First-principles data

Within PBEsol, quasi-harmonic to first order, anti-Th3P4-type Pr4As3 is found to have an average linear thermal expansion coefficient from 300 to 1000 K calculated with PBEsol of 12.5 ppm/°C, a mean linear thermal expansivity at 300 K calculated with the PBEsol functional of 11.9 ppm/°C, an average Grüneisen parameter at 300 K (PBEsol) of 1.62 and a thermal pressure coefficient αK_T at 300 K (PBEsol) of 2.57 MPa/K.
tetragonal Mg2Ir5SiB2 [P4/mbm] was studied in PBEsol, quasi-harmonic to first order, where its average linear thermal expansion coefficient from 300 to 1000 K calculated with PBEsol equals 8.5 ppm/°C, its mean linear thermal expansivity at 300 K calculated with the PBEsol functional equals 7.7 ppm/°C, its average Grüneisen parameter at 300 K (PBEsol) equals 2.05 and its thermal pressure coefficient αK_T at 300 K (PBEsol) equals 5.81 MPa/K.
Within PBEsol, quasi-harmonic to first order, ZrSb [P213] is found to have an average linear thermal expansion coefficient from 300 to 1000 K calculated with PBEsol of 9.2 ppm/°C, a mean linear thermal expansivity at 300 K calculated with the PBEsol functional of 8.8 ppm/°C and an average Grüneisen parameter at 300 K (PBEsol) of 1.66.
Within PBEsol, quasi-harmonic to first order, hexagonal SmPdP [P6_3/mmc] is found to have an average linear thermal expansion coefficient from 300 to 1000 K calculated with PBEsol of 10.0 ppm/°C, a mean linear thermal expansivity at 300 K calculated with the PBEsol functional of 9.4 ppm/°C, an average Grüneisen parameter at 300 K (PBEsol) of 1.62 and a thermal pressure coefficient αK_T at 300 K (PBEsol) of 3.33 MPa/K.
triclinic Ga3Al2SiSb4 [P1] was studied in PBEsol, quasi-harmonic to first order, where its average linear thermal expansion coefficient from 300 to 1000 K calculated with PBEsol equals 5.8 ppm/°C, its mean linear thermal expansivity at 300 K calculated with the PBEsol functional equals 5.1 ppm/°C, its average Grüneisen parameter at 300 K (PBEsol) equals 0.58 and its thermal pressure coefficient αK_T at 300 K (PBEsol) equals 0.83 MPa/K.
SrOsRhP2 [P3221] was studied in PBEsol, quasi-harmonic to first order, where its average linear thermal expansion coefficient from 300 to 1000 K calculated with PBEsol equals 7.7 ppm/°C, its mean linear thermal expansivity at 300 K calculated with the PBEsol functional equals 7.0 ppm/°C, its average Grüneisen parameter at 300 K (PBEsol) equals 1.45 and its thermal pressure coefficient αK_T at 300 K (PBEsol) equals 2.99 MPa/K.
hexagonal La2Al2I [P6_3/mmc] was studied in PBEsol, quasi-harmonic to first order, where its average linear thermal expansion coefficient from 300 to 1000 K calculated with PBEsol equals 13.4 ppm/°C, its mean linear thermal expansivity at 300 K calculated with the PBEsol functional equals 12.8 ppm/°C and its average Grüneisen parameter at 300 K (PBEsol) equals 1.48.
rhombohedral RbErO2 [R-3m] was studied in PBEsol, quasi-harmonic to first order, where its average linear thermal expansion coefficient from 300 to 1000 K calculated with PBEsol equals 14.1 ppm/°C, its mean linear thermal expansivity at 300 K calculated with the PBEsol functional equals 13.1 ppm/°C and its average Grüneisen parameter at 300 K (PBEsol) equals 1.58.
LaIr2Ge2 [P4/nmm] was studied in PBEsol, quasi-harmonic to first order, where its average linear thermal expansion coefficient from 300 to 1000 K calculated with PBEsol equals 8.4 ppm/°C, its mean linear thermal expansivity at 300 K calculated with the PBEsol functional equals 8.1 ppm/°C and its average Grüneisen parameter at 300 K (PBEsol) equals 1.81.
Within PBEsol, quasi-harmonic to first order, Mg3Ru2 [P4132] is found to have an average linear thermal expansion coefficient from 300 to 1000 K calculated with PBEsol of 11.7 ppm/°C, a mean linear thermal expansivity at 300 K calculated with the PBEsol functional of 10.8 ppm/°C, an average Grüneisen parameter at 300 K (PBEsol) of 1.58 and a thermal pressure coefficient αK_T at 300 K (PBEsol) of 3.69 MPa/K.
Within PBEsol, quasi-harmonic to first order, hexagonal Zr5GeSb3 [P6_3/mcm] is found to have an average linear thermal expansion coefficient from 300 to 1000 K calculated with PBEsol of 9.7 ppm/°C, a mean linear thermal expansivity at 300 K calculated with the PBEsol functional of 9.3 ppm/°C, an average Grüneisen parameter at 300 K (PBEsol) of 1.78 and a thermal pressure coefficient αK_T at 300 K (PBEsol) of 3.45 MPa/K.
Within PBEsol, quasi-harmonic to first order, cubic PmTmMg2 [Fm-3m] is found to have an average linear thermal expansion coefficient from 300 to 1000 K calculated with PBEsol of 15.8 ppm/°C, a mean linear thermal expansivity at 300 K calculated with the PBEsol functional of 14.8 ppm/°C, an average Grüneisen parameter at 300 K (PBEsol) of 1.23 and a thermal pressure coefficient αK_T at 300 K (PBEsol) of 1.89 MPa/K.
Within PBEsol, quasi-harmonic to first order, tetragonal CeRh4B4 [P4_2/nmc] is found to have an average linear thermal expansion coefficient from 300 to 1000 K calculated with PBEsol of 8.9 ppm/°C, a mean linear thermal expansivity at 300 K calculated with the PBEsol functional of 7.6 ppm/°C, an average Grüneisen parameter at 300 K (PBEsol) of 1.85 and a thermal pressure coefficient αK_T at 300 K (PBEsol) of 5.55 MPa/K.
Within PBEsol, quasi-harmonic to first order, Zr5CuSb3 [P63/mcm] is found to have an average linear thermal expansion coefficient from 300 to 1000 K calculated with PBEsol of 9.6 ppm/°C, a mean linear thermal expansivity at 300 K calculated with the PBEsol functional of 9.2 ppm/°C, an average Grüneisen parameter at 300 K (PBEsol) of 1.76 and a thermal pressure coefficient αK_T at 300 K (PBEsol) of 3.50 MPa/K.
Within PBEsol, quasi-harmonic to first order, cubic HoHg [Pm-3m] is found to have an average linear thermal expansion coefficient from 300 to 1000 K calculated with PBEsol of 12.8 ppm/°C, a mean linear thermal expansivity at 300 K calculated with the PBEsol functional of 12.8 ppm/°C and an average Grüneisen parameter at 300 K (PBEsol) of 1.68.
Within PBEsol, quasi-harmonic to first order, tetragonal Pr3Ta2N6 [I4/mmm] is found to have an average linear thermal expansion coefficient from 300 to 1000 K calculated with PBEsol of 9.3 ppm/°C, a mean linear thermal expansivity at 300 K calculated with the PBEsol functional of 8.4 ppm/°C, an average Grüneisen parameter at 300 K (PBEsol) of 1.94 and a thermal pressure coefficient αK_T at 300 K (PBEsol) of 4.44 MPa/K.
LaNi5P3 [Cmcm] was studied in PBEsol, quasi-harmonic to first order, where its average linear thermal expansion coefficient from 300 to 1000 K calculated with PBEsol equals 11.4 ppm/°C, its mean linear thermal expansivity at 300 K calculated with the PBEsol functional equals 10.5 ppm/°C, its average Grüneisen parameter at 300 K (PBEsol) equals 1.93 and its thermal pressure coefficient αK_T at 300 K (PBEsol) equals 5.52 MPa/K.
skutterudite SrOs4Sb12 was studied in PBEsol, quasi-harmonic to first order, where its average linear thermal expansion coefficient from 300 to 1000 K calculated with PBEsol equals 8.5 ppm/°C, its mean linear thermal expansivity at 300 K calculated with the PBEsol functional equals 8.1 ppm/°C, its average Grüneisen parameter at 300 K (PBEsol) equals 1.53 and its thermal pressure coefficient αK_T at 300 K (PBEsol) equals 2.59 MPa/K.
TmCd3 [Cmcm] was studied in PBEsol, quasi-harmonic to first order, where its average linear thermal expansion coefficient from 300 to 1000 K calculated with PBEsol equals 17.8 ppm/°C, its mean linear thermal expansivity at 300 K calculated with the PBEsol functional equals 17.5 ppm/°C and its average Grüneisen parameter at 300 K (PBEsol) equals 1.90.
ZrNiBi [F-43m] was studied in PBEsol, quasi-harmonic to first order, where its average linear thermal expansion coefficient from 300 to 1000 K calculated with PBEsol equals 12.7 ppm/°C, its mean linear thermal expansivity at 300 K calculated with the PBEsol functional equals 12.1 ppm/°C and its average Grüneisen parameter at 300 K (PBEsol) equals 2.03.
Within PBEsol, quasi-harmonic to first order, trigonal HfAl4C4 [P-3m1] is found to have an average linear thermal expansion coefficient from 300 to 1000 K calculated with PBEsol of 7.5 ppm/°C, a mean linear thermal expansivity at 300 K calculated with the PBEsol functional of 5.8 ppm/°C, an average Grüneisen parameter at 300 K (PBEsol) of 1.26 and a thermal pressure coefficient αK_T at 300 K (PBEsol) of 3.13 MPa/K.
Within PBEsol, quasi-harmonic to first order, tetragonal Zr2SnSb3 [P-4m2] is found to have an average linear thermal expansion coefficient from 300 to 1000 K calculated with PBEsol of 11.4 ppm/°C, a mean linear thermal expansivity at 300 K calculated with the PBEsol functional of 10.9 ppm/°C and an average Grüneisen parameter at 300 K (PBEsol) of 1.79.
monoclinic TaPdPt2 [P2_1/m] was studied in PBEsol, quasi-harmonic to first order, where its average linear thermal expansion coefficient from 300 to 1000 K calculated with PBEsol equals 7.9 ppm/°C, its mean linear thermal expansivity at 300 K calculated with the PBEsol functional equals 7.7 ppm/°C, its average Grüneisen parameter at 300 K (PBEsol) equals 2.39 and its thermal pressure coefficient αK_T at 300 K (PBEsol) equals 6.31 MPa/K.
orthorhombic HoZn3 [Pnma] was studied in PBEsol, quasi-harmonic to first order, where its average linear thermal expansion coefficient from 300 to 1000 K calculated with PBEsol equals 16.3 ppm/°C, its mean linear thermal expansivity at 300 K calculated with the PBEsol functional equals 15.9 ppm/°C, its average Grüneisen parameter at 300 K (PBEsol) equals 1.71 and its thermal pressure coefficient αK_T at 300 K (PBEsol) equals 3.99 MPa/K.
hexagonal La2ThBe3Si3 [P6_3/mmc] was studied in PBEsol, quasi-harmonic to first order, where its average linear thermal expansion coefficient from 300 to 1000 K calculated with PBEsol equals 8.6 ppm/°C, its mean linear thermal expansivity at 300 K calculated with the PBEsol functional equals 7.7 ppm/°C, its average Grüneisen parameter at 300 K (PBEsol) equals 1.15 and its thermal pressure coefficient αK_T at 300 K (PBEsol) equals 2.13 MPa/K.
orthorhombic Yb3Rh3Ga8 [Immm] was studied in PBEsol, quasi-harmonic to first order, where its average linear thermal expansion coefficient from 300 to 1000 K calculated with PBEsol equals 15.2 ppm/°C, its mean linear thermal expansivity at 300 K calculated with the PBEsol functional equals 14.6 ppm/°C, its average Grüneisen parameter at 300 K (PBEsol) equals 1.70 and its thermal pressure coefficient αK_T at 300 K (PBEsol) equals 3.97 MPa/K.
Within PBEsol, quasi-harmonic to first order, rhombohedral Ga3Si5P2 [R3m] is found to have an average linear thermal expansion coefficient from 300 to 1000 K calculated with PBEsol of 3.1 ppm/°C, a mean linear thermal expansivity at 300 K calculated with the PBEsol functional of 2.2 ppm/°C, an average Grüneisen parameter at 300 K (PBEsol) of 0.31 and a thermal pressure coefficient αK_T at 300 K (PBEsol) of 0.53 MPa/K.
Within PBEsol, quasi-harmonic to first order, NaCl-type neodymium monoselenide is found to have an average linear thermal expansion coefficient from 300 to 1000 K calculated with PBEsol of 11.9 ppm/°C, a mean linear thermal expansivity at 300 K calculated with the PBEsol functional of 11.4 ppm/°C, an average Grüneisen parameter at 300 K (PBEsol) of 1.76 and a thermal pressure coefficient αK_T at 300 K (PBEsol) of 2.79 MPa/K.
Within PBEsol, quasi-harmonic to first order, L21 ErAg2In is found to have an average linear thermal expansion coefficient from 300 to 1000 K calculated with PBEsol of 16.7 ppm/°C, a mean linear thermal expansivity at 300 K calculated with the PBEsol functional of 16.4 ppm/°C, an average Grüneisen parameter at 300 K (PBEsol) of 2.21 and a thermal pressure coefficient αK_T at 300 K (PBEsol) of 4.53 MPa/K.
Y2Ru3Ge5 [Ibam] was studied in PBEsol, quasi-harmonic to first order, where its average linear thermal expansion coefficient from 300 to 1000 K calculated with PBEsol equals 10.0 ppm/°C, its mean linear thermal expansivity at 300 K calculated with the PBEsol functional equals 9.5 ppm/°C, its average Grüneisen parameter at 300 K (PBEsol) equals 1.86 and its thermal pressure coefficient αK_T at 300 K (PBEsol) equals 4.22 MPa/K.
tetragonal PrB2C2 [P4/mbm] was studied in PBEsol, quasi-harmonic to first order, where its average linear thermal expansion coefficient from 300 to 1000 K calculated with PBEsol equals 7.0 ppm/°C, its mean linear thermal expansivity at 300 K calculated with the PBEsol functional equals 5.6 ppm/°C and its average Grüneisen parameter at 300 K (PBEsol) equals 1.19.
Within PBEsol, quasi-harmonic to first order, orthorhombic La2Al3Ge4 [Cmce] is found to have an average linear thermal expansion coefficient from 300 to 1000 K calculated with PBEsol of 16.2 ppm/°C, a mean linear thermal expansivity at 300 K calculated with the PBEsol functional of 15.7 ppm/°C, an average Grüneisen parameter at 300 K (PBEsol) of 1.84 and a thermal pressure coefficient αK_T at 300 K (PBEsol) of 3.58 MPa/K.